Calculated properties

r²SCAN run on La2Pd4Al3Ge (P-4m2) finished: σ_abs/V for a small spherical nanoparticle in water at λ = 400–700 nm = 29 μm²/μm³, σ_abs/V for a small spherical nanoparticle in water at λ = 700–1350 nm = 5.1 μm²/μm³